Calculated properties

We ran HSE06 ΔSCF on r²SCAN+rVV10 geometries on a surface O atom (bonded to 5 Al; 2.2 Å below the adsorbate-free surface's top heavy atom; one of 3 alike) beside reacted SiH3Cl (split into SiH3 (on O) and Cl (on Al)) on clean α-Al2O3(0001) (coverage 0.73 per nm²) (remark: its lab check passed, but had no case like this; other products may be lower) and found that its BE(O 1s) relative to E_vac of the surface prior to adsorption (single-line experimental calibration) is 535.75 eV and its ΔBE(O 1s) vs. the substrate peak is 0.52 eV.